Simulation summary

r2SCAN gives MnRh3In2 (P-3m1, no. 164) an occupation n_3d per Mn atom of 5.4, a mean energy of the filled manganese 3d states measured from the Fermi level of -2.93 eV, an occupation n_4d per Rh atom of 8.5, a mean energy of the filled rhodium 4d states measured from the Fermi level of -2.33 eV, an occupation n_5s per In atom of 1.1 and a mean energy of the filled indium 5s states measured from the Fermi level of -6.64 eV.